| crystal | symmetry | functional | result |
|---|---|---|---|
| Ca2Ni3O8 | C2/m | HSE06 hybrid DFT | average bond length from Ca to its 6 closest atoms 2.327 Å |
| BaCaTiSe4 | P2_1/m, no. 11 | DFT (PBEsol) | average bond length from Ca to its 6 closest atoms 3.039 Å |
| Ca2V2O7 (calcium pyrovanadate) | C2/m, no. 12 | HSE06 hybrid DFT | average bond length from Ca to its 6 closest atoms 2.372 Å |
| Ca3Ga2P4 | C2/c, no. 15 | HSE06 hybrid DFT | average bond length from Ca to its 6 closest atoms 3.007 Å |
| SrCaScAgTe4 | P2/m | HSE06 hybrid DFT | average bond length from Ca to its 6 closest atoms 3.167 Å; average bond length from Sr to its 6 closest atoms 3.301 Å |
| SrCa5SSe3Te2 | Cm, no. 8 | HSE06 hybrid DFT | average bond length from Ca to its 6 closest atoms 3.050 Å; average bond length from Sr to its 6 closest atoms 3.130 Å |
| CaRuPb2O6 | P2_1/c, no. 14 | r2SCAN meta-GGA | average bond length from Ca to its 6 closest atoms 2.326 Å |